First-principles data

Calculations on rhombohedral Ge1 N2 Zn1 (space group R3m) (with the lattice vectors of ZnSiN₂) with PBEsol yield a mean distance to the nearest neighbour of 1.825 Å and a mean distance from the Ge site to its first shell of neighbours of 1.745 Å.

Calculations on tetragonal Cd1 Pt1 Se1 Te1 (space group P4/mmm) (with the lattice vectors of PtGeSeTe) with r2SCAN yield a mean distance to the nearest neighbour of 2.761 Å and a mean distance from the Cd site to its 6 nearest neighbours of 2.773 Å.

Calculations on tetragonal Al1 La2 O6 Ru1 (space group I4/m) (ε_biax = +1% in the (001) plane, all other strains zero) with PBEsol yield a mean distance to the nearest neighbour of 2.028 Å, a shortest distance from Al to its first shell of neighbours of 1.890 Å and a longest distance from Al to its first shell of neighbours of 1.906 Å.

With PBEsol, we obtain for Sn7Si3 (space group Imm2) (+2% biaxial strain in the (001) plane, other dimensions held) a mean distance to the nearest neighbour of 2.790 Å, a shortest distance from Sn to its first shell of neighbours of 2.731 Å and a longest distance from Sn to its first shell of neighbours of 3.214 Å.

With PBEsol, we obtain for InGa2AlSe6 (space group R3) (-3% uniaxial strain along [0001], other dimensions held) a mean distance to the nearest neighbour of 2.527 Å, a shortest distance from Ga to its first shell of neighbours of 2.523 Å and a longest distance from Ga to its first shell of neighbours of 2.645 Å.

Calculations on hexagonal As1 Ni1 (space group P6₃/mmc) (with the lattice vectors of MnAs) with PBE yield a mean distance to the nearest neighbour of 2.525 Å and a mean distance from the Ni site to its 8 nearest neighbours of 2.582 Å.

With PBE, we obtain for orthorhombic ordered RuP₀.₅As₀.₅ (space group Pmc2₁) ([010], [001] shear strain component = +6.75%) a mean distance to the nearest neighbour of 2.336 Å, a shortest distance from Ru to its first shell of neighbours of 2.247 Å and a longest distance from Ru to its first shell of neighbours of 2.692 Å.

Calculations on a 2D form of S1 Se5 Ta3 (with the lattice vectors of Mo₃Se₅S) with PBE yield a mean distance to the nearest neighbour of 2.519 Å, a height between the outermost atoms of 3.516 Å and a mean distance from the Ta site to its 6 nearest neighbours of 2.559 Å.

Calculations on orthorhombic Nb1 Si4 V2 W1 (space group Pmm2) (with the lattice vectors of NbZrV₂Si₄) with PBEsol yield a mean distance to the nearest neighbour of 2.538 Å and a mean distance from the W site to its 12 nearest neighbours of 2.804 Å.

Calculations on monoclinic As2 H2 Ni2 O10 Pb1 (space group C2/m) (with the lattice vectors of H₂PbRu₂As₂O₁₀) with PBE yield a mean distance to the nearest neighbour of 1.638 Å and a mean distance from the Ni site to its 6 nearest neighbours of 2.019 Å.

Calculations on Ca2TiSnO6 (space group R3m) (on the lattice of Pb2TiSnO6) with PBE yield a mean distance to the nearest neighbour of 2.068 Å.

Calculations on trigonal C1 N2 Ti3 (space group P3̄m1) (ε_biax = +1.5% in the (112̄0) plane, all other strains zero) with PBE yield a mean distance to the nearest neighbour of 2.142 Å, a shortest distance from N to its first shell of neighbours of 2.137 Å and a longest distance from N to its first shell of neighbours of 2.200 Å.

With PBE, we obtain for a 2D form of Nb1 Se1 Te1 (with the lattice vectors of MoSeTe) a mean distance to the nearest neighbour of 2.651 Å, a height between the outermost atoms of 3.620 Å and a mean distance from the Nb site to its 6 nearest neighbours of 2.686 Å.

With PBE+D3(BJ), we obtain for trigonal Hf1 Re1 S2 Se2 (space group P3m1) (ε_biax = +3% in the (0001) plane, all other strains zero) a mean distance to the nearest neighbour of 2.538 Å, a shortest distance from Hf to its first shell of neighbours of 2.549 Å and a longest distance from Hf to its first shell of neighbours of 2.676 Å.

With PBEsol, we obtain for a 2D form of Te2 V1 (with the lattice vectors of MoTe₂) a mean distance to the nearest neighbour of 2.672 Å, a height between the outermost atoms of 3.520 Å and a mean distance from the V site to its 6 nearest neighbours of 2.672 Å.

Calculations on trigonal ordered In₀.₇₅Ga₀.₂₅Se (space group P3m1) (+2% strain along the [112̄0] axis, no transverse cell relaxation) with PBE+D3(BJ) yield a mean distance to the nearest neighbour of 2.621 Å, a shortest distance from In to its first shell of neighbours of 2.632 Å and a longest distance from In to its first shell of neighbours of 2.795 Å.

With PBE, we obtain for GeSiO4 (space group P21) (+3% uniaxial strain along [100], other dimensions held) a mean distance to the nearest neighbour of 1.673 Å, a shortest distance from O to its first shell of neighbours of 1.624 Å and a longest distance from O to its first shell of neighbours of 1.768 Å.

Calculations on a 2D form of ordered Mo₀.₅W₀.₅S₂ with PBE yield a mean distance to the nearest neighbour of 2.414 Å, a height between the outermost atoms of 3.135 Å, a lattice constant a of 3.185 Å, a lattice constant b of 5.518 Å and a mean distance from the W site to its 6 nearest neighbours of 2.416 Å.

With PBEsol, we obtain for monoclinic ordered HgSe₀.₅Te₀.₅ (space group C2/m) (with the lattice vectors of Pb₂SeTe) a mean distance to the nearest neighbour of 2.762 Å and a mean distance from the Hg site to its 6 nearest neighbours of 3.153 Å.

Calculations on trigonal S1 Se1 Sn1 (space group P3m1) (with the lattice vectors of GeSSe) with PBE+D3(BJ) yield a mean distance to the nearest neighbour of 2.568 Å and a mean distance from the Sn site to its 6 nearest neighbours of 2.583 Å.

Calculations on orthorhombic Co3 Ni1 Si8 (space group Cmmm) (+2% strain along the [100] axis, no transverse cell relaxation) with PBE yield a mean distance to the nearest neighbour of 2.329 Å, a shortest distance from Co to its first shell of neighbours of 2.325 Å and a longest distance from Co to its first shell of neighbours of 2.351 Å.

With PBE, we obtain for cubic O2 Ti1 (space group Fm3̄m) (with the lattice vectors of ZrO₂) a mean distance to the nearest neighbour of 2.216 Å and a mean distance from the Ti site to its 8 nearest neighbours of 2.216 Å.

Calculations on rhombohedral Al2 In3 N1 Sb4 (space group R3m) (with the lattice vectors of In₃Al₂NAs₄) with PBEsol yield a mean distance to the nearest neighbour of 2.403 Å and a mean distance from the Sb site to its 4 nearest neighbours of 2.547 Å.

Calculations on tetragonal F6 K1 Ta1 (space group P4₂/mcm) (with the lattice vectors of KBiF₆) with PBEsol yield a mean distance to the nearest neighbour of 2.013 Å and a mean distance from the Ta site to its 6 nearest neighbours of 1.916 Å.